Calculated properties

r2SCAN+rVV10 run on ThRu4Si6 in I-42m finished: magnetic moment = 0.00 μB per atom
r2SCAN run on Ba₅BeTa₂₄O₆₆ in #5 finished: magnetic moment = 0.00 μB per atom
r2SCAN run on TiTaAl6 in P4/mmm finished: theoretical density = 5.17 g/cm^3, E_compound − E_competing phases = 2 meV/atom, DOS at EF = 0.24 per eV per atom
r2SCAN run on YIn(CN₂)₂ in #60 finished: magnetic moment = 0.00 μB per atom
r2SCAN run on DyRuGeSi in #11 finished: volume per atom = 18.2 Å³/atom
r2SCAN run on Ti₄ZnAl₁₁ in #99, H in an interstitial position finished: single-atom hydrogen binding energy in the host = -0.25 eV, volume change on inserting one H atom = 1.9 Å³, change in total magnetization of the cell upon insertion of one H atom = 0.00 μB
r2SCAN run on Ac4Ti3O12 in I4/mmm finished: theoretical density = 7.91 g/cm^3, E_compound − E_competing phases = 24 meV/atom, cohesion energy = 6.90 eV per atom
a fit to the RPA's screening (on r2SCAN's bands) run on CuAl₃PN₅ in #113 finished: inverse screening length μ = 1.42 Å⁻¹
r2SCAN run on LaPt₄In in #216 finished: theoretical VBM–CBM gap = 0.00 eV
r2SCAN+rVV10 run on Pd₂Pt₄Te₁₁ in #164 finished: volume per atom = 25.9 Å³/atom
PBEsol run on Lu₂Sc₃O₇ in #12 finished: magnetic moment = 0.00 μB per atom
r2SCAN run on AgF₃ in #154 finished: theoretical VBM–CBM gap = 0.65 eV
r2SCAN run on NaY₃Sc₄Si₃Te in #129 finished: formation energy per atom = -0.77 eV per atom
r2SCAN run on Sr4La5In5Ta2O24 in P-1 finished: electronic part of the relative permittivity at the r²SCAN level = 4.31
r2SCAN run on Bi₁₆AuZr₁₅O₅₆ in #1 finished: volume per atom = 14.8 Å³/atom
r2SCANh run on AgPH₂S in #81 finished: theoretical minimum direct band gap = 2.56 eV, theoretical density = 2.98 g/cm^3, E_compound − E_competing phases = 59 meV/atom